First-principles data

Bi substituting for Zr in ZrF4 (I41/amd) (1 in 8) was studied in AM05, where its theoretical largest E_g near the Fermi energy equals 4.470 eV and its theoretical energy of the lowest unoccupied state relative to the highest occupied state equals 0.223 eV. Within r2SCAN+rVV10, Cr substituting for In (site 1 of 2) in ε-InSe (P-6m2) (25% Cr) is found to have an a-axis length of 4.119 angstrom, a length of lattice vector c of 14.93 angstrom, an average nearest-neighbor distance at the 4-coordinate dopant site of 2.463 angstrom and a ΔV_atom/V_atom of -6.828 %. Pb substituting for Sb in Pd6SiSb2 (P31m) (1 in 12) was studied in rMS-RPBEl (remark: doubtful: it includes the strain energy of another functional's geometry), where its substitution energy E_sub equals 0.5 eV. Within r2SCAN, Zr3Pd3NiAs4 (Pm) is found to have an a-axis length of 6.625 angstrom, a cell parameter along the b axis of 3.903 angstrom and a length of lattice vector c of 7.526 angstrom. Within SevenNet-l3i5 (machine-learned potential), a neutral Pd-on-Fe antisite (next to 4 Fe, 6 Pd and 2 Pt) in Fe3PtPd2 (Cmmm) (36-atom cell, from the pure elements) is found to have a formation energy E_f of -0.2 eV. A neutral Te vacancy (site 7 of 7) in MgCd5ZnTe7 (R3m) (42-atom cell) was studied in r2SCAN, where its theoretical largest E_g near the Fermi energy equals 1.219 eV and its theoretical energy of the lowest unoccupied state relative to the highest occupied state equals 1.219 eV. Aluminum-site bismuth in B2 ruthenium monoaluminide (Pm-3m) (site fraction 1/16) was studied in HSE06, where its electronic density of states near the Fermi level (within about 0.4 eV) equals 0.550 states/eV per atom. Within PBEsol+DMFT, CaMoO5Si (C2/c) is found to have a maximum dynamically screened moment of a d shell in the paramagnetic state of 1.595 μ_B and an instantaneous d-shell moment (maximum over sites) of 2.102 μ_B.